monoclinic CuNd2CsSe4 in No. 12 was studied in HSE06 hybrid DFT, where its volume per atom equals 29.7 Å^3/atom.